DFT results

Ti-doped tetragonal Hf0.25Zr0.75O2 (P42/nmc) with 3.12% of the cation sites substituted, stress-free, one quasi-random Zr24Hf7TiO64 cell by r2SCAN+rVV10 => average Bader charge per Ti atom 2.32 e, average Bader charge per Zr atom 2.70 e, average Bader charge per Hf atom 2.74 e, average Bader charge per O atom -1.35 e